Computed values

BHOC(CF3)(CHC(CF3)(O)) surface species on Ir(100)
functional: rev-vdW-DF2
length of the longest C-C bond within the adsorbed species: 1.54 Å
max. C-F bond length (adsorbate): 1.36 Å

cyclo[CH(SiH)CHCHCHCH]* on Si/Ti-terminated C54-type TiSi2 (131) (cell axes a < b < c)
functional: rev-vdW-DF2
remark: some starts fell apart, so it may be short-lived
length of the longest C-C bond within the adsorbed species: 1.49 Å

Co(acac)2 adsorbed on Si-terminated CoSi2(111) precovered with 4.7 I per nm², 1.49 nm² cell, acac: acetylacetonate
functional: rev-vdW-DF2
length of the longest C-C bond within the adsorbed species: 1.50 Å
d_Co–O of the adsorbed species: 1.84 Å
d_C–O of the adsorbed species: 1.29 Å